A Zn atom (bonded to 3 O; 3.21 Å from the defect) at an O vacancy holding one H (charge +1; as H on metal; the missing O was bonded to 1 In and 2 Ga; nearest metals In at 2.0 Å, Ga at 2.7 Å, Ga at 2.9 Å, Zn at 3.2 Å and Zn at 3.3 Å) in amorphous InGaZnO4 of low density (4.75 g/cm³) was studied in r2SCAN meta-GGA (remark: such values missed their lab check; a learned potential made the glass; includes a lasting rearrangement of the glass), where its electric quadrupole interaction constant C_Q(⁶⁷Zn) equals 43.5 MHz and its quadrupolar asymmetry parameter ηQ equals 0.66.